Simulation summary

HSE06 predicts that Pd on Al's site in wurtzite AlN (space group P63mc) (charge -1, spin 1, about Cs symmetry, nucleus: N with 4 Al at 1.90 to 1.91 Å, 3.04 Å from the atom with the most spin) has an isotropic hyperfine parameter A_iso of ¹⁴N of 4.24 MHz, a nitrogen-14 anisotropic hyperfine parameter (A∥ − a)/2 of 0.81 MHz, an e²Qq/h (¹⁴N) of 0.15 MHz, an EFG asymmetry parameter η of 0.74, a Voronoi atomic spin population ρ of 0.032 electrons and a s-orbital spin population in the atom's PAW sphere of 0.003 electrons.